Calculated properties

Crystal	Method	Result
insertion reaction of SiHCl with the H3Ge–PH2 σ bond	OrbMol (a learned potential, on PBE0 structures)	complex binding energy 61.62 kJ/mol; barrier to insertion 33.36 kJ/mol; reaction energy ΔE -190.37 kJ/mol
Σ11(113) boundary in Cu with one C interstitial (site 1) per 2-fold supercell	LDA (Quantum ESPRESSO, on a learned potential's structure, mesh ang: 32)	segregation energy normalized by the number of defects -0.937 eV; specific grain-boundary energy -0.343 J/m²
B-for-Si substitution at plane 3, site 1 (4-fold coordinated by Si) in wide sample 1 of the a-Ti0.50Si0.50-on-Si contact	a tunnelling model on HSE06 (our DFT code, unrelaxed)	log₁₀ of the contact resistance-area product in Ω·cm² -8.42
(10-11) Ru grain boundary containing one B atom in each of interstitial voids 1 and 2	PET-MAD (a learned potential)	segregation energy normalized by the number of defects -0.927 eV; excess volume V_ex 0.875 Å
O2 on Re_ML/Os(0001) (ε = -3%, θ_O = 3/4 ML)	PET-MAD (a learned potential)	O2 dissociation barrier 0.00 eV; O2 dissociative chemisorption energy -7.02 eV
Ru (10-13) GB (2× cell) with C_i (site 1) + S_Ru (loose site)	PET-MAD (a learned potential)	segregation energy normalized by the number of defects -0.618 eV; excess volume V_ex 0.543 Å
S-substituted Cu Σ3(110) twist grain boundary (loose site)	r2SCAN	segregation energy normalized by the number of defects -0.614 eV; specific grain-boundary energy 0.459 J/m²; excess volume V_ex 0.896 Å; specific resistance 0.6628 fΩ m²
Sb_Si point defect in layer 1 of Si0.5Ge0.5/a-Ti0.50(Si,Ge)0.50 interface sample 19 (site 2, coordination environment: 1 Ti, 1 Ge, 3 Si)	PET-MAD (a learned potential, unrelaxed)	energy change on segregation from the bulk -0.411 eV
As_Si at the a-Ti0.50(Si,Ge)0.50/Si0.5Ge0.5 contact (sample 7, plane 3, site 1, neighbours: 3 Ge, 1 Si)	PET-MAD (a learned potential, unrelaxed)	energy change on segregation from the bulk -0.188 eV
sulfur atom replacing silicon at film site 15, with 6 titanium and 2 silicon neighbours, in wide sample 8 of an amorphous Ti0.50Si0.50 contact to silicon	HSE06 with spin–orbit coupling	energy change on segregation from the bulk -1.88 eV; electron barrier height shift 0.0192 eV
Cl-segregated Σ5(310) boundary in Rh (interstitial position 1)	PET-MAD (a learned potential)	segregation energy normalized by the number of defects -1.08 eV; excess volume V_ex 0.988 Å
Si hop along Si⁰–Si³⁺–O at a rough SiO2/Si(001) interface (entry 25, d(Si–Si) = 2.37 Å, ∠Si–O–Si = 141°)	r²SCAN (VASP, on a learned potential's structure)	E_form vs. the atom in crystalline Si 3.37 eV; ΔE of the hop 0.478 eV
P_Si at the a-Ti0.62(Si,Ge)0.38/Si0.5Ge0.5 interface (sample 1, layer 1, site 4, nearest neighbors: 2 Ti, 3 Ge)	HSE06 with spin–orbit coupling	energy change on segregation from the bulk -1.28 eV; electron barrier height shift -0.195 eV
the insertion of SiHCl into H3Si-F	HSE06 (PySCF)	complex binding energy 13.68 kJ/mol; barrier to insertion 13.06 kJ/mol; reaction energy ΔE -200.04 kJ/mol
oxygen on +3%-strained Al_ML/Ag(111)	r²SCAN (our DFT code)	oxygen adsorption energy (θ = 1/4 ML) -4.34 eV; energy of adsorption of additional oxygen from 1/4 up to 1/2 monolayer coverage -5.11 eV; differential E_ad of O (θ from 1/2 to 1 ML) -6.04 eV; change in work function at a coverage of 1/4 monolayer -0.09 eV
P for Si in plane 3 (site 2, with 4 Si as neighbours) at a contact of amorphous Ti0.50Si0.50 on Si, sample 10	r²SCAN (VASP, relaxed)	energy change on segregation from the bulk -0.286 eV; electron barrier height shift -0.355 eV; change in volume relative to the undoped structure 0.0554 Å^3
interfacial As hop in entry 27 (rough Si(001)/SiO2, path Si(0)-Si(+2)-O, r(Si-Si) = 2.45 Å, θ(Si-O-Si) = 142°)	PET-MAD (a learned potential)	E_form vs. the atom in crystalline Si 1.27 eV; ΔE of the hop 1.14 eV
insertion of SiCl2 into the H3Si–Cl bond	MP2 (Psi4)	complex binding energy 16.95 kJ/mol; barrier to insertion 42.99 kJ/mol; reaction energy ΔE -154.51 kJ/mol
substitutional P on Si site 2 of plane 4, with 4 Si nearest neighbors, in sample 1 of an amorphous Co0.50Si0.50 contact to Si	r²SCAN (VASP, relaxed)	energy change on segregation from the bulk -0.613 eV; electron barrier height shift -0.568 eV; change in volume relative to the undoped structure -1.22 Å^3
N hopping along Si¹⁺-B(for O)-Si³⁺ at a Si(001)/SiO2 interface, model B (across 31: Si-O-Si 167°) at +7.0% strain	HSE06 (CP2K, on relaxed structures)	ΔE of the hop -0.767 eV; migration energy barrier 2.64 eV
insertion reaction of SiH(OH) with the H3C–SiH3 σ bond	OrbMol (a learned potential, on PBE0 structures)	barrier to insertion 85.09 kJ/mol; reaction energy ΔE -164.65 kJ/mol; S–T gap of the attacking species 178.46 kJ/mol
a Σ7(123) grain boundary in Mo with S for its tight atom, in a 2-fold cell	PET-MAD (a learned potential)	segregation energy normalized by the number of defects -1.64 eV; excess volume V_ex 0.512 Å
O* on strained Ti(0001) (ε = +0.8%)	PET-MAD (a learned potential)	oxygen adsorption energy (θ = 1/4 ML) -7.23 eV; energy of adsorption of additional oxygen from 1/4 up to 1/2 monolayer coverage -7.13 eV; differential E_ad of O (θ from 1/2 to 1 ML) -6.36 eV; ν_⊥(O) at 1/4 ML 491 cm⁻¹
a Σ11(113) grain boundary in Co with B in hole 1 and H in hole 2	LDA (SIESTA, relaxed, single-ζ)	specific resistance 0.5537 fΩ m²
substitutional As on Ge site 1 of plane 3, with 4 Ge nearest neighbors, in sample 2 of an amorphous Ti0.50Ge0.50 contact to Ge	a tunnelling model on HSE06 (VASP, unrelaxed)	log₁₀ of the contact resistance-area product in Ω·cm² -9.57
O/Pd(111) adsorption system	r²SCAN (VASP, free layers: 2, k points: 12, layers: 4)	oxygen adsorption energy (θ = 1/4 ML) -1.59 eV; change in work function at a coverage of 1/4 monolayer 0.50 eV
Ir Σ3(112) GB + S (interstitial, site 1)	LDA (SIESTA, on a learned potential's structure, single-ζ)	specific resistance 0.5914 fΩ m²
N hopping along Ge(for Si⁰)-Ge(for Si¹⁺)-PH(for O) at a Si(111)/SiO2 interface, model A (entry 19: Si-Si 2.30 Å, Si-O-Si 135°)	PET-MAD (a learned potential)	E_form vs. the atom in crystalline Si -0.384 eV; migration energy barrier 1.62 eV
Cu Σ9(221) grain boundary with a vacancy at the loose site	PET-MAD (a learned potential)	segregation energy normalized by the number of defects -1.14 eV; specific grain-boundary energy 0.915 J/m²; excess volume V_ex 0.326 Å
O/Mo(110) adsorption system	BEEF-vdW (VASP)	oxygen adsorption energy (θ = 1/4 ML) -3.97 eV; energy of adsorption of additional oxygen from 1/4 up to 1/2 monolayer coverage -3.77 eV; differential E_ad of O (θ from 1/2 to 1 ML) -3.20 eV; change in work function at a coverage of 1/4 monolayer 0.18 eV
(11-24) grain boundary in Ru with a vacancy at the tight site	r²SCAN (our DFT code, on a learned potential's structure)	specific resistance 0.7435 fΩ m²
atom of tin inserted among 1 Ti and 6 Si neighbours in a void of the amorphous Ti0.50Si0.50 contact film on Si (sample no. 4, site no. 2)	a tunnelling model on HSE06 with spin–orbit coupling	log₁₀ of the contact resistance-area product in Ω·cm² -9.10